Calculated properties

| Formula | Symmetry | Theory | Alloy formation enthalpy from the P63/mmc parent compounds TaCr₂ and NbCr₂ [meV atom⁻¹] |
|---|---|---|---|
| TaNbCr₄ | P6₃mc, No. 186 | MACE-MPA-0 (machine-learned potential) | 3.287 |